| crystal | space group | system | theory | remark | result |
|---|---|---|---|---|---|
| ordered CdS₀.₂Se₀.₈(100) slab | I-4, No. 82 | t_film = 9.5 Å | HSE06 | - | specific surface energy 0.62 J m⁻² |
| AuIn₃SnSb | Pmm2, No. 25 | Ga_Sn, 1 out of 4 | HSE06 | - | N(E) within ~0.4 eV of EF 0.400 states/eV per atom |
| AgP2F12 | P-1 | - | vdW-DF3-opt2 | doubtful: it includes the strain energy of another functional's geometry | E_form -2.28 eV/atom |
| GeSi5C5Sn | P3 | Al substituting for Si (site 1 of 3), 1 in 15 | PBEsol | - | energy of substitution 1.09 eV |
| Mn₂NiPd | P4/mmm, No. 123 | - | PBEsol | - | average volume per atom 13.2 Å^3/atom |
| Co₂WSi₃ | P-4m2, No. 115 | Co_Si⁰ (site 2 of 3), 24-atom supercell | HSE06 | doubtful: the moment doesn't fit the electron count, so bands are partly filled on this k-mesh | computed gap between the highest occupied and lowest unoccupied levels 0.000 eV; M_tot per cell 2.75 μB; largest on-site spin moment 2.328 μB |
| LaCo2BP | I4mm | Y substituting for La, 1 in 5 | r²SCAN+SOC | - | energy of substitution 0.08 eV |
| AuSnBi₂ | P4/nmm, No. 129 | - | r²SCAN | - | unit-cell parameter a 4.000 Å; unit-cell parameter c 14.57 Å |
| MgFeRhPt | F-43m | (110) surface, 4.3 Å film | HISS | doubtful: the cells may be in different spin or electronic states, so their differences needn't come from the stated change | vacuum work function 4.19 eV |
| GeSe₂ | I-42d, No. 122 | S_Se, 1 out of 32 | r²SCAN+rVV10 | - | energy of substitution -0.23 eV |
| MgBeHg₆S₈ | F-43m, No. 216 | - | HSE12 | - | computed band gap Eg 1.71 eV |
| Ba3CaF8 | I4/mmm | neutral F vacancy, 24-atom cell | HSE06 | - | computed largest gap near EF 6.509 eV; computed gap between the highest occupied and lowest unoccupied levels 1.012 eV; M_tot per cell 1 μB; largest on-site spin moment 0.034 μB |